thortveitite-type cobalt pyrophosphate, (110) facet, 10.0 Å film by r2SCAN meta-GGA -> magnetic moment 0.55 μB per atom
Cu2 Ge1 Sn1 Y2 (P3m1), (11-20) facet, 4.4 Å film by r2SCAN meta-GGA -> surface energy 1.33 J/m²
silver thiophosphate (Ag3PS4) (Pmn21), P-site vanadium, 1 in 4 by DFT (PBEsol) -> substitution energy -1.45 eV
Cr3 Ga1 V4 (P4/mmm), neutral Cr_Ga defect, 32-atom cell by TM -> density of states within about 0.4 eV of the Fermi level 0.940 states/eV per atom